When W3VSe3Te5 (space group P3m1) is calculated with rev-vdW-DF2, the ΔE<sub>f</sub> is -0.3 eV/atom.
When Sb2AsO2 (space group C2/m) is calculated with rev-vdW-DF2, the ΔE<sub>f</sub> is -0.8 eV/atom.
When CuAu-ordered AlCuS<sub>2</sub> is calculated with DFT (LDA), the ΔE<sub>f</sub> is -0.9 eV/atom.
We ran optB88-vdW on CdK<sub>2</sub>Pb (space group Cmcm, No. 63) and found that its ΔE<sub>f</sub> is -0.3 eV/atom.
When HgMn<sub>2</sub>S<sub>2</sub>Te (space group I-4m2, No. 119) is calculated with PET-OMat-S (machine-learned potential) (remark: not the ground state), the ΔE<sub>f</sub> is -0.2 eV/atom.
When BaO<sub>6</sub>Pb<sub>2</sub>Zr (space group P4mm, No. 99) is calculated with AM05 (remark: doubtful: it includes the strain energy of another functional's geometry), the ΔE<sub>f</sub> is -2.1 eV/atom.
When TiSnS4 (space group P-4m2) is calculated with PET-OMat-S (machine-learned potential), the ΔE<sub>f</sub> is -0.8 eV/atom.
When ordered Ba<sub>0.5</sub>Sr<sub>0.5</sub>PtO<sub>3</sub> (space group P3m1, No. 156) is calculated with DFT-HSE06 (remark: doubtful: it includes the strain energy of another functional's geometry), the ΔE<sub>f</sub> is -1.6 eV/atom.
We ran rVV10 on Ge<sub>2</sub>Ni<sub>2</sub>Sr (space group I4/mmm, No. 139) and found that its ΔE<sub>f</sub> is -0.5 eV/atom.
We ran DFT-PBEsol on Mn<sub>4</sub>NbTi (space group F-43m, No. 216) and found that its ΔE<sub>f</sub> is -0.3 eV/atom.
We ran PET-MAD-S 1.6 (machine-learned potential) on Rb3K2CuAsP (space group R-3m) (R-3m order with 100% unlike pairs) and found that its ΔE<sub>f</sub> is -0.4 eV/atom.
When LiOsSb2O6 (space group R3) is calculated with DFT-PBEsol, the ΔE<sub>f</sub> is -1.3 eV/atom.
When Pb<sub>7</sub>S<sub>2</sub>SeTe<sub>4</sub> (space group R3m, No. 160) is calculated with DFT-r2SCAN, the ΔE<sub>f</sub> is -0.6 eV/atom.
We ran SevenNet-0 (machine-learned potential) on Mn2FeNi6 (space group C2/m) and found that its ΔE<sub>f</sub> is 0.0 eV/atom.
We ran DFT (LDA) on O2IF (space group Cc) (remark: doubtful: it includes the strain energy of another functional's geometry) and found that its ΔE<sub>f</sub> is -0.8 eV/atom.
When Hg<sub>3</sub>Mg<sub>2</sub>Se<sub>7</sub>Zn<sub>2</sub> (space group R3m, No. 160) is calculated with BLYP (remark: doubtful: it includes the strain energy of another functional's geometry), the ΔE<sub>f</sub> is -0.7 eV/atom.